amorphous MoO$_{3}$ with 4.1 OH/nm² (model of the native oxide on Mo), bis(ethylcyclopentadienyl)ruthenium adsorbed on a full inhibitor layer of 3-hexyne (bound by hexyne + H* → C6H11*; 2.7 per nm²), less one molecule per cell,, 1.46 nm² surface unit cell
functional: transition-state theory on r²SCAN+rVV10
remark: not checked against measurements; one patch of a glass that a learned potential made; with estimated vibrations
Arrhenius activation energy of molecular desorption (250 °C): 0.69 eV
log10 of the prefactor of molecular desorption in s⁻¹ (250 °C): 18.2
log10 of the rate constant of molecular desorption in s⁻¹ (150 °C): 10.0
log10 of the rate constant of molecular desorption in s⁻¹ (250 °C): 11.6
log10 of the rate constant of molecular desorption in s⁻¹ (350 °C): 12.7

amorphous SiO$_{2}$ surface with an OH density of 4.1 nm⁻², reaction O-[C6H15Si]* + HfCl4 → O-HfCl3* + [C6H15Si]Cl at a full inhibitor layer of (tert-butyl)(dimethylamino)dimethylsilane (bound by SiMe2(tBu)(NMe2) + H* → SiC6H15* + C2H7N; 2.1 per nm²), less one molecule per cell,, 1.45 nm² slab cell, gas phase at 10 Pa
functional: transition-state theory on rev-vdW-DF2//r²SCAN+rVV10
remark: not checked against measurements; one patch of a glass that a learned potential made; the slab has a lower form; with estimated vibrations
log10 of the rate constant of the reaction from the adsorbed state in s⁻¹ (250 °C): -6.6

bare cubic TaN(100), distorted, reaction Hf(OiPr)4 → C12H27HfO4* + H* (by C-H scission, on the surface's metal atoms; Hf(OiPr)4 = tetraisopropoxohafnium), 1.54 nm² cell
functional: r²SCAN+rVV10
remark: not checked against measurements; a structure isn't fully relaxed; the ideal slab's distortion is peculiar to this cell
reaction energy (from the separated reactants to the adsorbed products): -5.44 eV

bare TiN(100), reaction [C6H5O]* + MoCl5 → Cl* + [C6H5O]MoCl4 at a full inhibitor layer of phenol (bound by phenol → C6H5O* + ½ H2; 5.6 per nm²), less one molecule per cell,, 1.78 nm² cell, gas at 10 Pa
functional: transition-state theory on rev-vdW-DF2//r²SCAN+rVV10
remark: not checked against measurements; each molecule is taken to wait as the bound ion; from a constrained structure, not a true saddle; its electronic state is in doubt; the adsorbed precursor is ionized, so this holds only at about one per cell; the top may be a constrained point on the way into the layer; with estimated vibrations
log10 of the rate constant of the reaction from the adsorbed state in s⁻¹ (400 °C): -4.9

hydroxylated monoclinic ZrO2(-111), with 4.5 bridging OH per nm², carrying the product of O-H* + Mo(NtBu)2(NMe2)2 → O-Mo(NtBu)2(NMe2)* + HNMe2, reaction Mo(NtBu)2(NMe2)* + H2 → MoH(NtBu)(NHtBu)(NMe2)*, 1.33 nm² surface unit cell
functional: ωB97M-V//r²SCAN+rVV10
remark: not checked against measurements
activation barrier (from the adsorbed state): 1.90 eV
transition-state energy (relative to the separated reactants): 1.79 eV
reaction energy (from the separated reactants to the adsorbed products): 0.11 eV

β-Si3N4(0001) with 6.0 Cl and 6.0 NH per nm², tricarbonyl(2,3-dimethylbutadiene)ruthenium adsorbed, 1.50 nm² cell, gas at 10 Pa
functional: transition-state theory on rev-vdW-DF2//r²SCAN+rVV10
remark: not checked against measurements
log10 of the equilibrium fractional coverage by the intact molecule, ignoring reactions (250 °C): -10.8

clean ruthenium (10$\bar{1}$0) surface, HfCl4 adsorbed on a full inhibitor layer of (dimethylamino)trimethylsilane (bound by SiMe3(NMe2) → SiC5H14N* + ½ H2; 2.2 per nm²), less one molecule per cell,, 0.92 nm² slab cell, gas phase at 10 Pa
functional: transition-state theory on r²SCAN+rVV10
remark: not checked against measurements; r2SCAN+rVV10's magnetism here may be an artefact; with estimated vibrations
log10 of the equilibrium fractional coverage by the intact molecule, ignoring reactions (250 °C): 0.0

hexagonal-phase La$_{2}$O$_{3}$(0001) hydroxylated to 10.0 OH groups/nm², reaction [C4H9S]* + Hf(NMe2)4 → NMe2* + [C4H9S]Hf(NMe2)3 (Hf(NMe2)4 = tetrakis(dimethylamido)hafnium) at a full inhibitor layer of butanethiol (bound by BuSH + OH* → C4H9S* + H2O; 5.8 per nm²), 1.20 nm² slab cell, gas phase at 10 Pa
functional: transition-state theory on r²SCAN+rVV10
remark: not checked against measurements; from a constrained structure, not a true saddle; the final products' energy is unknown; the slab has a lower form; the surface has many forms, and lower ones may exist; with estimated vibrations
log10 of the net rate per site in s⁻¹, ignoring competing reactions (150 °C): -112.2
log10 of the net rate per site in s⁻¹, ignoring competing reactions (250 °C): -92.3
log10 of the net rate per site in s⁻¹, ignoring competing reactions (350 °C): -78.8

chlorinated m-HfO$_{2}$($\bar{1}$11) (2.3 terminal Cl/nm², 6.9 bridging Cl/nm²), reaction Cl* + Hf(OtBu)4 → OtBu* + HfCl(OtBu)3 (Hf(OtBu)4 = tetrakis(tert-butoxo)hafnium), 1.31 nm² slab cell, gas phase at 10 Pa
functional: transition-state theory on optB88-vdW//r²SCAN+rVV10
remark: not checked against measurements; includes the strain of a crowded layer
log10 of the rate constant of desorption of the gaseous product in s⁻¹ (250 °C): 10.6

wurtzite CoO(0001) with 5.7 bridging OH per nm² (a model of native cobalt oxide), reaction Ru(tmm)(CO)3 → C7H5O3Ru* + H* (by C-H scission, and then H2O leaves to the gas; Ru(tmm)(CO)3 = tricarbonyl(trimethylenemethane)ruthenium) at a full inhibitor layer of ethanol (bound by EtOH + OH* → C2H5O* + H2O; 5.7 per nm²), less one molecule per cell,, 1.40 nm² surface unit cell
functional: r²SCAN+rVV10
remark: not checked against measurements; other bonds change too; the inhibitors move aside, over an unknown barrier
reaction energy (from the separated reactants to the adsorbed products): 0.69 eV
reaction energy (from the separated reactants to the separated products): 2.01 eV

Si(100)-(2×1), with one H on each dimer atom, carrying the product of Si-H* + Ru(dmpd)2 → Si-Ru(dmpd)* + Hdmpd (with further changes of bonds), reaction RuH(dmpd)* + H2 → RuH2* + Hdmpd, 1.18 nm² surface unit cell
functional: optB88-vdW//r²SCAN+rVV10
remark: not checked against measurements; other bonds change too; the precursor's own reaction is doubtful
reaction energy (from the separated reactants to the adsorbed products): -0.03 eV
reaction energy (from the separated reactants to the separated products): 1.75 eV
desorption energy of the gaseous product: 1.79 eV

disordered RuO2 layer on Ru(0001), with 3.8 OH per nm² (a model of ruthenium's native oxide), carrying the product of O-H* + MoOF4 → O-MoOF3* + HF, H2 adsorbed, 1.57 nm² surface unit cell
functional: transition-state theory on rev-vdW-DF2//r²SCAN+rVV10
remark: not checked against measurements; its electronic state is in doubt; one patch of a glass that a learned potential made
log10 of the rate constant of molecular desorption in s⁻¹ (150 °C): 12.7
log10 of the rate constant of molecular desorption in s⁻¹ (250 °C): 12.7
log10 of the rate constant of molecular desorption in s⁻¹ (350 °C): 12.7
log10 of the rate constant of molecular desorption in s⁻¹ (450 °C): 12.7

bare Mo(110), H2 adsorbed on a full inhibitor layer of trimethoxy(phenyl)silane (bound by SiPh(OMe)3 → SiC9H13O3* + ½ H2; 1.3 per nm²), 1.54 nm² cell
functional: optB88-vdW//r²SCAN+rVV10
remark: r2SCAN+rVV10 missed its lab check on layers' densities and losses
molecular adsorption energy (negative if bound): -0.23 eV

amorphous Al$_{2}$O$_{3}$ surface with an OH density of 7.2 nm⁻², reaction O-[C4H11Si]* + MoO2Cl2 → O-MoOCl2(O[C4H11Si])* at a full inhibitor layer of butylsilane (bound by SiH3(nBu) + H* → SiC4H11* + H2; 2.7 per nm²), 1.11 nm² slab cell, gas phase at 10 Pa
functional: transition-state theory on HSE06-D3(BJ)//r²SCAN+rVV10
remark: not checked against measurements; from a constrained structure, not a true saddle; one patch of a glass that a learned potential made; the product can fall back, so it assumes a further step that takes 1 s; the slab has a lower form; with estimated vibrations
log10 of the net rate per site in s⁻¹, ignoring competing reactions (250 °C): -2.2
log10 of the net rate per site in s⁻¹, ignoring competing reactions (400 °C): -4.9
log10 of the net rate per site in s⁻¹, ignoring competing reactions (550 °C): -6.6

clean tungsten (110) surface, reaction MoOCl4 → MoOCl3* + Cl* at a full inhibitor layer of butanethiol (bound by BuSH → C4H9S* + ½ H2; 6.1 per nm²), 1.48 nm² surface unit cell
functional: r²SCAN+rVV10
remark: the inhibitors move aside, over an unknown barrier
Bader charge of the reacting Mo atom at the transition state: 1.37 e
Bader charge of the reacting Cl atom at the transition state: -0.64 e

clean copper (111) surface, Co(CO)3(NO) adsorbed on a full inhibitor layer of aniline (bound by aniline → C6H6N* + ½ H2; 5.4 per nm²), 1.48 nm² surface unit cell
functional: r²SCAN+rVV10
remark: not checked against measurements
molecular adsorption energy (negative if bound): -0.29 eV

hydroxylated (0001) face of hexagonal wurtzite ZnO with OH in bridging positions at 5.6 groups per nm², reaction O-H* + Hf(NMe2)4 → O-Hf(NMe2)3* + HNMe2 (Hf(NMe2)4 = tetrakis(dimethylamido)hafnium) at a full inhibitor layer of (dimethylamino)trimethylsilane (bound by SiMe3(NMe2) + H* → SiC3H9* + C2H7N; 2.8 per nm²), less one molecule per cell,, 1.44 nm² surface unit cell
functional: r²SCAN+rVV10
remark: other bonds change too; the polar slab has an unscreened field
reacting H-N distance at the transition state: 1.41 Å
reacting Hf-O distance at the transition state: 2.08 Å
reacting O-H distance at the transition state: 1.12 Å
reacting Hf-N distance at the transition state: 3.28 Å

Si$_{0.5}$Ge$_{0.5}$(100) whose mixed Si-Ge dimers bear OH on Si and H on Ge, on alternating sides of the row, reaction O-[C3H9Si]* + HfCl4 → O-HfCl3* + [C3H9Si]Cl at a full inhibitor layer of (dimethylamino)trimethylsilane (bound by SiMe3(NMe2) + H* → SiC3H9* + C2H7N; 3.3 per nm²), 1.22 nm² slab cell, gas phase at 10 Pa
functional: transition-state theory on ωB97M-V//r²SCAN+rVV10
remark: not checked against measurements; a higher saddle may lie on the way; one random arrangement of the alloy; with estimated vibrations
log10 of the net rate per site in s⁻¹, ignoring competing reactions (150 °C): -25.2
log10 of the net rate per site in s⁻¹, ignoring competing reactions (250 °C): -20.5
log10 of the net rate per site in s⁻¹, ignoring competing reactions (350 °C): -17.3

clean cobalt (0001) surface, reaction Ru(EtCp)2 → C14H17Ru* + H* (by C-H scission; Ru(EtCp)2 = bis(ethylcyclopentadienyl)ruthenium) at a full inhibitor layer of butylphosphonic acid (bound by BuPO3H2 → PC4H10O3* + ½ H2; 5.4 per nm²), 1.47 nm² slab cell, gas phase at 10 Pa
functional: transition-state theory on optB88-vdW//r²SCAN+rVV10
remark: not checked against measurements; a structure isn't fully relaxed; a surface atom is drawn up, over an unknown barrier; from a constrained structure, not a true saddle; the final products' energy is unknown; the inhibitors move aside, over an unknown barrier; with estimated vibrations
log10 of the net rate per site in s⁻¹, ignoring competing reactions (150 °C): -59.8
log10 of the net rate per site in s⁻¹, ignoring competing reactions (250 °C): -48.6
log10 of the net rate per site in s⁻¹, ignoring competing reactions (350 °C): -41.0